Computed values

compound, method, remark, n-type SBH [eV], p-type SBH [eV]
monolayer MoSSe (Se side down) on Au(111), r²SCAN+rVV10 with HSE06 band edges, "this method failed a lab check: a barrier's change between two contacts, against spectra", 0.924, 1.02
cubic Pt (100)/trigonal Sm2O2S (01-11) interface, r²SCAN+rVV10 with HSE06 band edges, this method failed a lab check: a barrier's change between two metals on one substrate; 4f levels left out, 2.00, 1.93
cubic PrMg (110)/cubic ZnS (110) interface, r²SCAN+rVV10 with HSE06 band edges, this method failed a lab check: a barrier's change between two metals on one substrate; 4f levels left out, 1.00, 2.40
P63/mmc Cr2AlC(0001) on P42/nmc HfO2(101), r²SCAN+rVV10 with HSE06 band edges, this method failed a lab check: a barrier's change between two metals on one substrate, 2.44, 3.86
Ga2AsSb (110)/Sb interface, r²SCAN with HSE06 band edges, this method failed a lab check: a barrier's change between two contacts on one III–V crystal; this method failed a lab check: a barrier's change between two nitrides or other such compounds on Si or Ge, 0.175, 0.236
rhombohedral PtCoO2 (01-12)/cubic BeTe (110) interface, r²SCAN+rVV10 with HSE06 band edges, this method failed a lab check: a barrier's change between two metals on one substrate, 1.64, 0.748
Pm-3m PrB6(111) on P-3m1 La2O3(0001), r²SCAN+rVV10 with HSE06 band edges, this method failed a lab check: a barrier's change between two metals on one substrate; 4f levels left out, 1.76, 3.51
cubic ScS (100)/cubic Si (100) interface, r²SCAN+rVV10 with HSE06 band edges, this method failed a lab check: a barrier's change between two metals on one substrate, 0.467, 0.649